| Compound | Case | Functional | Remark | Segregation energy from an interstitial site in bulk Si (negative if bound) [eV] |
|---|---|---|---|---|
| interstitial As at the Σ5 (001) twist grain boundary in diamond-cubic Si | most stable interstitial site, charge 0, one solute atom per 1.48 nm² | r²SCAN | not checked against measurements | -2.08 |